First-principles data

an O vacancy with added H and OH near the interface of SiO2 on the polar faces of 4H-SiC (0.9 Å into the amorphous SiO2 from interface 1, the Si face, (0001), of 4H-SiC against SiO2) was studied in TASK (remark: one site in one model; a lower structure may be missing; the same calculation in HSE06 missed its lab check), where its E(+2/+1) − E$_{V}$ in terms of the 4H-SiC valence band edge equals 0.44 eV and its E(+1/0) − E$_{V}$ in terms of the 4H-SiC valence band edge equals 1.78 eV. Within HSE, a missing Si atom near the Al$_{2}$O$_{3}$/4H-SiC(0001) interface (z = 3.3 Å on the 4H-SiC side of interface 1 (Si-face (0001) 4H-SiC against Al$_{2}$O$_{3}$), bonded to 4 C atoms) (remark: one site in one model; a metastable level; the defect moves or rebonds away from this site; this method missed its lab check) is found to have an E(+1/0) − E$_{V}$ in terms of the 4H-SiC valence band edge of 2.11 eV, a (+1/0) level below E$_{C}$ of 4H-SiC of 1.02 eV, a thermodynamic transition level ε(+1/0) relative to the valence band maximum of amorphous Al$_{2}$O$_{3}$ of 3.66 eV, an E$_{C}$ − E$_{t}$ (+1/0, a-Al$_{2}$O$_{3}$) of 1.78 eV, an E(0/-1) − E$_{V}$ in terms of the 4H-SiC valence band edge of 2.10 eV and a (0/-1) level below E$_{C}$ of 4H-SiC of 1.03 eV.